Computed values

Task: estimate the Meep, on r²SCAN result for Ag3ClRu4SeTe8 [Pmn2_1] (gap: HSE06, wavelength: 414, period: 114, width: 34, height: 170).
Answer: WGP extinction ratio at 414 nm 48.5 dB and transmittance of the wire-grid polariser at a wavelength of 414 nm 60 %